Formula  Space group  System  Method  Remark  Result
SnCrAsO$_6$  P4$_2$nm, #102  calculated at 300 K  r2SCAN+U  -  lattice thermal conductivity along the a axis 26 W/m-K; lattice thermal conductivity κ$_l$ in the b direction 26 W/m-K; κ$_{ph}$ ∥ c 30 W/m-K
Ba3Y2Cu2PtO10  C2/m  at 300 K  r2SCAN  -  lattice thermal conductivity along the a axis 3.5 W/m-K; lattice thermal conductivity κ$_l$ in the b direction 4.0 W/m-K; κ$_{ph}$ ∥ c 3.9 W/m-K
Sm3NiGaS7  P63  at 600 K  r2SCAN  -  lattice thermal conductivity 0.94 W/m-K; isotopically pure κ$_{ph}$ 0.96 W/m-K; lattice thermal conductivity at a grain size of 100 nm 0.80 W/m-K; lattice thermal diffusivity 0.49 mm²/s; constant-volume volumetric heat capacity ρc_v 1.91 MJ/(m³ K); anharmonic linewidth/frequency (heat-capacity-weighted, %) 4.6
Co$_5$B$_{16}$  Pmma, #51  calculated at 300 K  r2SCAN  metallic, and in good metals electrons carry most of the heat; the lattice part leaves out scattering by electrons, so may be too high  lattice thermal conductivity 15 W/m-K; isotopically pure κ$_{ph}$ 16 W/m-K; lattice thermal conductivity at a grain size of 100 nm 9.1 W/m-K; lattice thermal diffusivity 4.4 mm²/s; constant-volume volumetric heat capacity ρc_v 3.44 MJ/(m³ K); anharmonic linewidth/frequency (heat-capacity-weighted, %) 0.85
In$_2$Sr$_3$As$_4$  C2/c, #15  calculated at 300 K  r2SCAN+rVV10  -  lattice thermal conductivity 1.1 W/m-K; isotopically pure κ$_{ph}$ 1.1 W/m-K; lattice thermal conductivity at a grain size of 100 nm 0.85 W/m-K; lattice thermal diffusivity 0.78 mm²/s; constant-volume volumetric heat capacity ρc_v 1.38 MJ/(m³ K); anharmonic linewidth/frequency (heat-capacity-weighted, %) 2.7
GaScSr$_2$Se$_5$  Cmc2$_1$, #36  calculated at 300 K  r2SCAN+rVV10  -  lattice thermal conductivity 2.1 W/m-K; isotopically pure κ$_{ph}$ 2.1 W/m-K; lattice thermal conductivity at a grain size of 100 nm 1.6 W/m-K; lattice thermal diffusivity 1.4 mm²/s; constant-volume volumetric heat capacity ρc_v 1.55 MJ/(m³ K); anharmonic linewidth/frequency (heat-capacity-weighted, %) 1.6
ZnMn3F8  C222  at 300 K  r2SCAN+U  -  lattice thermal conductivity 3.0 W/m-K; isotopically pure κ$_{ph}$ 3.0 W/m-K; lattice thermal conductivity at a grain size of 100 nm 2.6 W/m-K; lattice thermal diffusivity 1.2 mm²/s; constant-volume volumetric heat capacity ρc_v 2.49 MJ/(m³ K); anharmonic linewidth/frequency (heat-capacity-weighted, %) 4.6
Ti$_3$PtSr$_4$O$_{12}$  P4/m, #83  calculated at 300 K  r2SCAN  -  lattice thermal conductivity 3.7 W/m-K; isotopically pure κ$_{ph}$ 3.7 W/m-K; lattice thermal conductivity at a grain size of 100 nm 3.5 W/m-K; lattice thermal diffusivity 1.3 mm²/s; constant-volume volumetric heat capacity ρc_v 2.75 MJ/(m³ K); anharmonic linewidth/frequency (heat-capacity-weighted, %) 4.1